formula & space group & method & result \\
\hline
ZnSiN$_2$ & P3m1, #156 & optB88-vdW & electron effective mass m* 0.22 m_0 \\
In$_5$P$_3$As$_2$ & I$\bar{4}$m2, #119 & r²SCAN & bulk modulus K 64 GPa \\